DFT results

[r2SCAN+rVV10] α-cristobalite SiO2(101) surface with 4.9 single silanol groups per nm², band of the bend of OH bonded to Si (mixed with the Si-O stretch of OH bonded to Si; the higher in wavenumber of 2 such; 2 modes per cell) at the reacting site after the step Zn-O-H* + HfCl4 → Zn-O-HfCl3* + HCl (earlier: ZnMe2 binds at O-H and loses Me as CH4, then H2O replaces the grafted group's Me with OH, releasing CH4), 1.6 nm² cell (remark: the product may have lower forms): weight of the assigned motion in the band = 61 %